Calculated properties

bare rutile SnO2(110), ordered monolayer of the phosphonic acid C12H27O3P (R-PO(OH)2 → RPO3H* + H*, R = dodecyl, H* on a surface anion), 4.66 molecules per nm², 2 per cell; rev-vdW-DF2 (remark: this kind of calculation missed its lab check; sensitive to the slab's thickness; such changes were mostly too negative; not every molecule is bonded to the surface); change in work function on coating (the step in the vacuum level, with no band bending): -2.10 eV